{"compound": "diamond (carbon)", "system": "(S(C)–B(C)) defect complex, charge 0, spin 1/2, about Cs symmetry, nucleus: C with 3 C at 1.51 to 1.54 Å and 1 S at 1.76 Å, 1.76 Å from the atom with the most spin", "method": "r2SCAN on HSE06 geometries", "remark": "in a test radical the isotropic part was over 25% off the all-electron value", "isotropic ¹³C hyperfine coupling a [MHz]": 126, "axial ¹³C hyperfine coupling b (A∥ = a + 2b) [MHz]": 6.61}
{"compound": "4H-silicon carbide", "system": "(Ge(Si)–Al(Si)) defect complex, 4H polytype, charge 0, spin 1/2, on the hexagonal site of Si and the hexagonal site of Si, about C1 symmetry, nucleus: C with 4 Si at 1.89 to 1.90 Å, 3.0 Å from the atom with the most spin", "method": "HSE06", "remark": "probably depends on the cell's size", "isotropic ¹³C hyperfine coupling a [MHz]": 6.91, "axial ¹³C hyperfine coupling b (A∥ = a + 2b) [MHz]": 9.35, "net spin on the atom (in its Voronoi cell) [electrons]": 0.083, "net s spin on the atom (in its PAW sphere) [electrons]": 0.003, "net p spin on the atom (in its PAW sphere) [electrons]": 0.052}